DFT results

1. SnZnK2Te4 (I-42m): r2SCAN+rVV10 valence-band separation Ev1 − Ev2 0.05 eV
2. C6H5N3O2 (P2_12_12_1): r2SCAN+rVV10 valence-band separation Ev1 − Ev2 0.00 eV
3. In3BiSr2O8 (R3m): DFT-r2SCAN valence-band separation Ev1 − Ev2 0.50 eV
4. PbBi2Se2S2 (R-3m): r2SCAN+rVV10 valence-band separation Ev1 − Ev2 0.77 eV
5. C10H11N3O5 (P-1): r2SCAN+rVV10 valence-band separation Ev1 − Ev2 0.08 eV
6. Ho2PrCs3S6 (C2/m): r2SCAN+rVV10 valence-band separation Ev1 − Ev2 0.00 eV
7. SnGa2CdAs4 (I-42m): r2SCAN+rVV10 valence-band separation Ev1 − Ev2 0.00 eV
8. YKSe2 (R-3m): r2SCAN+rVV10 valence-band separation Ev1 − Ev2 0.00 eV